DFT results

Crystal & Symmetry & Case & Functional & Remark & E_surf [J/m2] \\
\hline
Ag5Ti2 (110) & I4/mmm, no. 139 & 10.2 Å thick & WC & doubtful: it includes the strain energy of another functional's geometry & 1.62 \\